{"formula": "Si(100)-(2×1), with one H on each dimer atom", "case": "band of the skeletal bend at Si bonded to C, two O and Si (mixed with the skeletal bend at CH2 bonded to two C; the lower in wavenumber of 2 such; one mode per cell) at the reacting site after the step Si-H* + Si(nPr)(OMe)3 → Si-Si(nPr)(OMe)2* + MeOH, 1.2 nm² cell", "xc": "PBEsol", "remark": "not checked against measurements; the product may have lower forms; less sure, as it couples to atoms that were held", "IR intensity per cell with the field normal to the surface [km/mol]": 0.0}
{"formula": "amorphous In-Ga-Zn oxide (In:Ga:Zn = 5:1:6)", "case": "O atom (bonded to 2 In and 1 Zn; 3.65 Å from the defect) at an O vacancy holding one H (charge +1; as H on metal; the missing O was bonded to 3 In and 1 Zn; nearest metals Zn at 2.0 Å, In at 2.3 Å, In at 2.4 Å, In at 2.8 Å and In at 2.8 Å)", "xc": "LAK on r2SCAN geometries", "remark": "such values missed their lab check; a learned potential made the glass", "C_Q(¹⁷O) [MHz]": 3.70}
{"formula": "bare Mo(110) surface", "case": "C atom (in C14H20HfO; bonded to 3 H and Hf, and to 2 Mo of the surface) of reacted Hf(MeCp)2Me(OMe) (rearranged), θ = 0.65 nm⁻²", "xc": "PBEsol ΔSCF on r2SCAN+rVV10 geometries", "remark": "not checked against measurements; other products may be lower", "core-level C 1s binding-energy shift (relative to C bonded to 3 H and Hf in gaseous Hf(MeCp)2Me(OMe), after adding the adsorbate-free surface's work function) [eV]": 0.45}
{"formula": "wurtzite GaN with Zn on 12.5% of the cation sites and Ge on 12.5% of the cation sites", "case": "stress-free, one quasi-random Ga36Zn6Ge6N48 cell", "xc": "r2SCAN+rVV10", "remark": "not checked against measurements", "a [Å]": 3.180, "cell parameter c [Å]": 5.183}
{"formula": "(101)-oriented alpha-cristobalite SiO2 with 4.9 Q3 Si-OH surface sites per nm²", "case": "band of the O-H stretch of hydrogen-bonded OH bonded to Si (the lower in wavenumber of 2 such; one mode per cell) at the reacting site before the step Ta-O-H* + HfCl4 → Ta-O-HfCl3* + HCl (earlier: TaCl5 binds at O-H and loses Cl as HCl, then H2O replaces the grafted group's Cl with OH, releasing HCl (four times)), cell area 1.6 nm²", "xc": "r2SCAN+rVV10", "remark": "such values missed their lab check in r2SCAN+rVV10; rough for a hydrogen-bonded group", "anharmonic wavenumber estimated from a Morse potential [cm⁻¹]": 2784}
{"formula": "amorphous Ni55W45 with one Ni atom replaced by Ti", "case": "averaged over sites", "xc": "RPBE on r2SCAN geometries", "remark": "not checked against measurements; a learned potential made the glass; only 1 site gave a value; sites were chosen for an easy hop of the host's atom", "migration barrier into a neighboring Ni vacancy [eV]": 0.06}
{"formula": "amorphous In-Ga oxide (In:Ga = 1:2)", "case": "Ga atom (bonded to 4 O at 1.78 to 1.84 Å), defect-free, quenched sample 7", "xc": "r2SCAN with semicore states", "remark": "such values missed their lab check; a learned potential made the glass", "⁷¹Ga quadrupole coupling constant (C_Q) [MHz]": 10.5}
{"formula": "polar orthorhombic (Pca21) HfO2 with Mg on 3.12% of the cation sites and Mo on 3.12% of the cation sites", "case": "stress-free, one quasi-random Hf30MgMoO64 cell, uniform polarization reversal with oxygen crossing the cation planes, through Pbcm", "xc": "HSE06 on r2SCAN+rVV10 geometries", "calculated bandgap energy (at the transition state) [eV]": 3.0}
{"formula": "gaseous SnMe(OH)", "case": "name: hydroxo(methyl)tin", "xc": "binary-encounter-Bethe (BEB) theory on G0W0 levels//ωB97X-D3(BJ)", "remark": "not checked against measurements", "total electron-impact ionization cross section Q_ion(10 eV) [Å²]": 0.338, "total electron-impact ionization cross section Q_ion(12 eV) [Å²]": 0.902, "total electron-impact ionization cross section Q_ion(15 eV) [Å²]": 2.15, "total electron-impact ionization cross section Q_ion(20 eV) [Å²]": 4.44, "total electron-impact ionization cross section Q_ion(30 eV) [Å²]": 7.36, "total electron-impact ionization cross section Q_ion(50 eV) [Å²]": 9.48}
{"formula": "RP-phase Sr5Ti4O13 co-doped with 1 La at the Sr site and 1 Sc at the Ti site per 2 f.u.", "case": "minimum-energy configuration among those examined, symmetry P1, at zero applied stress", "xc": "r2SCAN+rVV10", "remark": "not checked against measurements", "ECN of La": 9.6, "greatest distance of any La atom from its ideal site [Å]": 0.05, "mean Ti–X distance (X = bonded atom) [Å]": 1.952, "min. Ti bond length [Å]": 1.911, "ECN of Ti": 5.9, "greatest distance of any Ti atom from its ideal site [Å]": 0.12}
{"formula": "gas-phase abstraction from HfCl4 by GeH3 to form HfCl3 and GeH3Cl", "xc": "transition-state theory with Eckart tunneling on ωB97M-V//ωB97X-D3(BJ)", "remark": "not checked against measurements; a lower saddle may exist; strong spin-orbit coupling is left out", "log₁₀ of the second-order rate constant (cm³ molecule⁻¹ s⁻¹) in the infinite-pressure limit at 100 °C": -22.6, "log₁₀ of the second-order rate constant (cm³ molecule⁻¹ s⁻¹) in the infinite-pressure limit at 200 °C": -20.6, "log₁₀ of the second-order rate constant (cm³ molecule⁻¹ s⁻¹) in the infinite-pressure limit at 300 °C": -19.3, "log₁₀ of the second-order rate constant (cm³ molecule⁻¹ s⁻¹) in the infinite-pressure limit at 400 °C": -18.3}
{"formula": "the aqueous conversion of [Co(C3H4N2)2(OH)(H2O)3]⁺ (octahedral, quartet, ligand bound by 2 ring N, protonated at ring N ×2) to [Co(C3H4N2)2(OH)(H2O)2]⁺ (trigonal bipyramidal, quartet, ligand bound by 2 ring N, protonated at ring N ×2)", "case": "balanced by liquid water; ligand, in any protonation state: pyrazole", "xc": "LC-ωPBE-D3(BJ)/SMD//B3LYP-D4 with no outer waters", "remark": "not checked against measurements", "standard-state Gibbs free energy change (25 °C) [kJ mol⁻¹]": -9.1}